monoclinic K4GeO3N2H4 (space group P21/c) was studied in r²SCAN shifted to the HSE06 gap, where its n(0) equals 1.61, its ε_inf equals 2.60, its RI at 589 nm equals 1.63, its zero-frequency electronic birefringence Δn(0) equals 0.020, its optical birefringence at 589 nm equals 0.025 and its Abbe number Vd equals 37.

Within r²SCAN+rVV10 shifted to the HSE06 gap, triclinic RuTl3Br7 (space group P1) is found to have a n(0) of 2.54, an ε_inf of 6.43, a RI at 589 nm of 2.50, a zero-frequency electronic birefringence Δn(0) of 0.412, an optical birefringence at 589 nm of 0.213 and a direct absorption onset at α = 1 μm⁻¹ of 1.44 eV.

Within r²SCAN+rVV10 shifted to the HSE06 gap, tetragonal SnBaTl2Se4 (space group I-42m) is found to have a n(0) of 2.84, an ε_inf of 8.08, a RI at 589 nm of 3.34, a zero-frequency electronic birefringence Δn(0) of 0.132, an optical birefringence at 589 nm of 0.363 and a direct absorption onset at α = 1 μm⁻¹ of 2.20 eV.

Within r²SCAN shifted to the HSE06 gap, orthorhombic RbMnO4 (rubidium permanganate) (space group Pnma) is found to have a n(0) of 2.01, an ε_inf of 4.04, a RI at 589 nm of 2.14, a zero-frequency electronic birefringence Δn(0) of 0.009, an optical birefringence at 589 nm of 0.008 and an Abbe number Vd of 9.0.

tetragonal Bi2Ba5OS (space group P4/mmm) was studied in r²SCAN shifted to the HSE06 gap+SOC, where its n(0) equals 2.93, its ε_inf equals 8.56, its RI at 589 nm equals 3.02, its zero-frequency electronic birefringence Δn(0) equals 0.092, its optical birefringence at 589 nm equals 0.169 and its direct absorption onset at α = 1 μm⁻¹ equals 0.62 eV.

Zn(HSO4)2 (space group P21/c) was studied in r²SCAN shifted to the HSE06 gap, where its n(0) equals 1.59, its ε_inf equals 2.52, its RI at 589 nm equals 1.60, its zero-frequency electronic birefringence Δn(0) equals 0.034, its optical birefringence at 589 nm equals 0.035 and its Abbe number Vd equals 82.

tetragonal K2Rb2OCl2 (space group I4/mmm) was studied in r²SCAN+rVV10 shifted to the HSE06 gap, where its n(0) equals 1.58, its ε_inf equals 2.49, its RI at 589 nm equals 1.63, its zero-frequency electronic birefringence Δn(0) equals 0.055, its optical birefringence at 589 nm equals 0.057 and its direct absorption onset at α = 1 μm⁻¹ equals 2.59 eV.

Within r²SCAN shifted to the HSE06 gap, tetragonal VNbCu6Se8 (space group P-42m) is found to have a n(0) of 2.76, an ε_inf of 7.62, a RI at 589 nm of 3.23, a zero-frequency electronic birefringence Δn(0) of 0.003, an optical birefringence at 589 nm of 0.017 and a direct absorption onset at α = 1 μm⁻¹ of 2.29 eV.

Within r²SCAN+rVV10 shifted to the HSE06 gap, C6H16Br4N2Pb (space group P21/c) is found to have a n(0) of 1.82, an ε_inf of 3.30, a RI at 589 nm of 1.88, a zero-frequency electronic birefringence Δn(0) of 0.045, an optical birefringence at 589 nm of 0.062 and an Abbe number Vd of 17.

Within r²SCAN+U shifted to the HSE06 gap, PbMgNiO4 (space group Imma) is found to have a n(0) of 2.04, an ε_inf of 4.16, a RI at 589 nm of 2.11, a zero-frequency electronic birefringence Δn(0) of 0.100, an optical birefringence at 589 nm of 0.110 and a direct absorption onset at α = 1 μm⁻¹ of 3.15 eV.

Within r²SCAN shifted to the HSE06 gap, rhombohedral MoLa6O12 (space group R-3) is found to have a n(0) of 2.11, an ε_inf of 4.45, a RI at 589 nm of 2.18, a zero-frequency electronic birefringence Δn(0) of 0.050, an optical birefringence at 589 nm of 0.055 and an Abbe number Vd of 20.

sulvanite-type Cu3TaSe4 (space group P-43m) was studied in r²SCAN shifted to the HSE06 gap, where its n(0) equals 2.61, its ε_inf equals 6.81, its RI at 589 nm equals 2.83, its direct absorption onset at α = 1 μm⁻¹ equals 3.03 eV, its calculated absorption onset energy minus bandgap equals 0.56 eV and its direct absorption onset at α = 10 μm⁻¹ equals 3.25 eV.

Within r²SCAN shifted to the HSE06 gap, K3Li2PdF9 (space group P-3m1) is found to have a n(0) of 1.58, an ε_inf of 2.49, a RI at 589 nm of 1.61, a zero-frequency electronic birefringence Δn(0) of 0.026, an optical birefringence at 589 nm of 0.035 and an Abbe number Vd of 25.

CsPbScI6 (space group P312) was studied in r²SCAN shifted to the HSE06 gap+SOC, where its n(0) equals 2.05, its ε_inf equals 4.21, its RI at 589 nm equals 2.20, its zero-frequency electronic birefringence Δn(0) equals 0.095, its optical birefringence at 589 nm equals 0.154 and its Abbe number Vd equals 8.1.

Within r²SCAN shifted to the HSE06 gap, trigonal AlFeCsH6 (space group P312) is found to have a n(0) of 1.93, an ε_inf of 3.72, a RI at 589 nm of 1.99, a zero-frequency electronic birefringence Δn(0) of 0.084, an optical birefringence at 589 nm of 0.103 and an Abbe number Vd of 18.

Within r²SCAN+rVV10 shifted to the HSE06 gap, tetragonal ReTeSCl4 (space group I-4) is found to have a n(0) of 2.30, an ε_inf of 5.30, a RI at 589 nm of 2.46, a zero-frequency electronic birefringence Δn(0) of 0.047, an optical birefringence at 589 nm of 0.063 and an Abbe number Vd of 10.